DFT results

An ultrathin sheet of ordered In₀.₇₅Ga₀.₂₅Se was studied in DFT (PBE) (remark: doubtful), where its electron affinity (EA) equals 4.5 eV.

Within HSE06 hybrid DFT, an ultrathin sheet of Sc₂Sb₂SeS₃Te₂ (remark: doubtful) is found to have an electron affinity (EA) of 4.6 eV.